DFT results

We ran r2SCAN meta-GGA on CdBe2STe2 (C222, No. 21) and found that its m_e* is 0.28 m_e.
We ran GGA-PBEsol on Mg3ScGaO6 (R3m, No. 160) and found that its m_e* is 0.47 m_e.
We ran r2SCAN meta-GGA on RbHgInBr6 (P312, No. 149) and found that its m_e* is 0.51 m_e.
We ran HSE12s on Al5PBi2Sb2 (R3m, No. 160) and found that its m_e* is 0.12 m_e.
When CsInC2S6 (R-3) is calculated with WC, the m_e* is 0.66 m_e.
We ran BEEF-vdW on CsKAgSb (P21/m, No. 11) and found that its m_e* is 0.28 m_e.
We ran TASK on LaAgCdP2 (P3m1, No. 156) and found that its m_e* is 0.47 m_e.
When Lu2In2GaN5 (R-3m) is calculated with GGA-PBEsol, the m_e* is 0.14 m_e.
When Rb2Li2ZrTe4 (C222, No. 21) is calculated with GGA-PBEsol, the m_e* is 0.96 m_e.
We ran r2SCAN meta-GGA on RbSnP (P3m1) and found that its m_e* is 0.15 m_e.
When HfPt3S8 (P-3m1) is calculated with r2SCAN+D3(BJ), the m_e* is 0.60 m_e.
When AgCu2PSe4 (I-42m) is calculated with r2SCAN meta-GGA, the m_e* is 0.09 m_e.